First-principles data

GGA-PBEsol predicts that Cu has an average DOS within approximately ±0.4 eV of the Fermi level of 0.328 states/eV per atom, a directionally averaged bare plasma frequency of 9.081 eV and a ρ0λ averaged over transport directions of 6.556 10⁻¹⁶ Ω m². Experiment gives it a plasma energy of 9.04 eV (unscreened Drude value).